Computed values

- body-centered tetragonal In(110)/Ruddlesden-Popper Ca3Ti2O7(100) interface: r2SCAN+rVV10 (remark: this method failed a lab check: work of separation) ideal work of separation 0.728 J m⁻²